Calculated properties

crystal	symmetry	case	method	remark	result
YCaSeS(11-20) slab	R3m, no. 160	4.0 Å thin film	r²SCAN	-	work function 2.45 eV
AlGa6P2As5	Cm, no. 8	Ge on the Ga site (site 6 of 6), 1 in every 12 substituted	PBEsol+D3	doubtful: it includes the strain energy of another functional's geometry	substitution energy 1.25 eV
Tl3Cs2I4Br	C2/m, no. 12	-	optB88-vdW	doubtful: it includes the strain energy of another functional's geometry	energy of mixing from Cs2Tl3I5 and Cs2Tl3Br5 in the C2/m structure -1.635 meV/atom
Ni5Ge	Cmme	(110) surface, 6.0 Å film	HSEsol	doubtful	work function 4.71 eV
AlCuAg(100) slab	I4mm, no. 107	6.3 Å thin film	GGA-PBEsol	-	work function 4.09 eV
SnGaAg4Sb2	Pmm2, no. 25	-	TM	doubtful: the cell isn't fully relaxed	volume 20.1 Å³ per atom
SrAs2S4	P1	-	HSE	-	formation energy -0.72 eV per atom
NbZrHf2S8	Pm, no. 6	-	r²SCAN+D3(BJ)	-	formation energy -1.70 eV per atom